The initial uptake of tricarbonyl(2,3-dimethylbutadiene)ruthenium after the inhibitor (dimethylamino)trimethylsilane (100 Pa; a full layer wherever it stays) on bare Ru(0001) versus methylated amorphous SiO2 (a model of SiOCH), with 2.8 Si-CH3 and 1.4 OH per nm² (precursor at 10 Pa) was studied in transition-state theory on r2SCAN+rVV10 (no better than guessing on published processes) (remark: this method missed its lab check on sticking probabilities; first steps on ideal surfaces, not a film's selectivity; one patch of a glass that a learned potential made; the limits are for a further step that takes 1 s or no time; the slab may have a lower form; this approach missed its lab check on selectivity; uptake on Ru(0001) is rough; uptake on SiOCH is rough), where its lower limit of log10 of the uptake rate on Ru(0001) over that on SiOCH (250 °C) equals 5.9, its lower limit of log10 of the uptake rate on Ru(0001) over that on SiOCH (350 °C) equals 4.8, its upper limit of log10 of the uptake rate on Ru(0001) over that on SiOCH (250 °C) equals 8.8 and its upper limit of log10 of the uptake rate on Ru(0001) over that on SiOCH (350 °C) equals 9.4.